{"compound": "K2B2ZrO6", "space_group": "R-3m", "method": "r2SCAN meta-GGA", "remark": "doubtful", "harmonic mean of the directional hole effective masses [m0]": 1.755}
{"compound": "CdMgZn2O4", "space_group": "Amm2", "method": "DFT (PBEsol)", "harmonic mean of the directional hole effective masses [m0]": 0.472, "G_Hill [GPa]": 27.02, "Hill-averaged Young's modulus [GPa]": 75.11, "ω_max(Γ) of the simulation cell [cm-1]": 574.8, "mixing energy relative to CdZn3O4 and CdMg3O4 in the Amm2 structure [meV/atom]": -3.521, "ν_VRH": 0.390}
{"compound": "YTaO4", "space_group": "P2_1", "method": "DFT (PBEsol)", "harmonic mean of the directional hole effective masses [m0]": 1.884}
{"compound": "CaMgCdS3", "space_group": "P-62m", "method": "rev-vdW-DF2", "harmonic mean of the directional hole effective masses [m0]": 0.697}
{"compound": "SO6I2", "space_group": "C2/c", "system": "two-dimensional structure, 1 layer", "method": "PBE+D3(BJ)", "harmonic mean of the directional hole effective masses [m0]": 0.820}
{"compound": "SnSi5", "space_group": "P2_1/m", "method": "mBJ", "harmonic mean of the directional hole effective masses [m0]": 0.281}
{"compound": "CsKBr2", "space_group": "R-3m", "method": "DFT (PBE)", "harmonic mean of the directional hole effective masses [m0]": 1.488, "G_Hill [GPa]": 6.07, "Hill-averaged Young's modulus [GPa]": 15.52, "elastic modulus C11 [GPa]": 18.85, "elastic modulus C12 [GPa]": 6.81}
{"compound": "Ba3B6SnGeO16", "space_group": "P1", "method": "DFT (PBE)", "remark": "doubtful", "harmonic mean of the directional hole effective masses [m0]": 6.681}
{"compound": "BiSbI6", "space_group": "P312", "method": "GLLB-SC", "harmonic mean of the directional hole effective masses [m0]": 0.838}
{"compound": "TiGe2O6", "space_group": "C2", "method": "DFT (PBEsol)", "remark": "doubtful", "harmonic mean of the directional hole effective masses [m0]": 4.059}
{"compound": "Na4TeO5", "space_group": "P-1", "method": "DFT (PBE)", "remark": "doubtful", "harmonic mean of the directional hole effective masses [m0]": 7.725}
{"compound": "K2AlBZrO6", "space_group": "R3m", "method": "DFT (PBE)", "remark": "doubtful", "harmonic mean of the directional hole effective masses [m0]": 1.831}